Calculated properties

SnGe2STe2 (Cm), (010) surface, 8.4 Å film; PW91; ionization energy 4.80 eV
Nb (Im-3m, No. 229), (001) surface, film 16.5 angstroms in thickness; PBE; density of states within about 0.2 eV of the Fermi level 1.352 states/eV per atom
rosiaite (PbSb<sub>2</sub>O<sub>6</sub>), (11-20) surface, film 10.8 angstroms in thickness; HSE06; electron affinity 4.60 eV
MnBi<sub>2</sub>S<sub>2</sub>Te<sub>2</sub> (R3m, No. 160); rev-vdW-DF2; formation energy -0.29 eV/atom